First-principles data

Q: What does MACE-MPA-0 (machine-learned potential) give for RbCs3O4 (space group C2)?
A: The bulk modulus B is 22 GPa.

Q: What does r²SCAN give for Mo2Co3Cu (space group R-3m) (remark: doubtful: the cells may be in different spin or electronic states, so their differences needn't come from the stated change)?
A: The bulk modulus B is 232 GPa.

Q: What does PET-OMat-S (machine-learned potential) give for Mg2HgZn3Te6 (space group P3m1)?
A: The bulk modulus B is 37 GPa.

Q: What does PBEsol give for Rh2Re (space group Cmcm)?
A: The bulk modulus B is 344 GPa.

Task: estimate the PBEsol result for Tl3AgAs2Se2 (space group P-4m2).
Answer: bulk modulus B 47 GPa

Task: estimate the PBEsol result for InCu2Mg3 (space group P4/mmm).
Answer: bulk modulus B 60 GPa

Task: estimate the PET-OMAD-S (machine-learned potential) result for SnCaC4N4S4 (space group C2).
Answer: bulk modulus B 29 GPa

Task: estimate the PET-OMat-S (machine-learned potential) result for Ga4InN5 (space group Imm2).
Answer: bulk modulus B 153 GPa

Q: What does MACE-MPA-0 (machine-learned potential) give for NiRu2 (space group P-62m)?
A: The bulk modulus B is 280 GPa.

Q: What does PBEsol give for TaKO3 (space group Cmmm)?
A: The bulk modulus B is 142 GPa.
Experiment gives TaKO3 (Pm-3m) a bulk modulus of 230 GPa.

Task: estimate the PBEsol result for RuFrCl6 (space group R-3) (remark: not the ground state).
Answer: bulk modulus B 10 GPa

Q: What does SevenNet-l3i5 (machine-learned potential) give for Rb6OTe2 (space group P-3m1)?
A: The bulk modulus B is 16 GPa.